First-principles data

HSE06 (relaxed in HSE06) predicts that Cl on O's site in amorphous In-Ga-Zn oxide (In:Ga:Zn = 4:1:1) (mean over sites) (remark: a learned potential made the glass; not checked against measurements; the sites that gave a value needn't be typical) has a reaction energy ΔE for V_O (charge +2) + ½Cl2 → filled site (charge +1) with E_F at the conduction band minimum (negative if favourable) of -0.97 eV.